Calculated properties

Q: What does PBEsol give for the band of the Si-H stretch of SiH bonded to three Si (one mode per cell) at the reacting site after the step PH3(g) → PH2* + H* (at the two atoms of one dimer (bare Si and bare Si)) on clean Si(001)-2×1 (2.4 nm² cell) (remark: not checked against measurements; the product may have lower forms; rough, from few k-points)?
A: The in-plane IR intensity per cell (x + y) is 18 km/mol.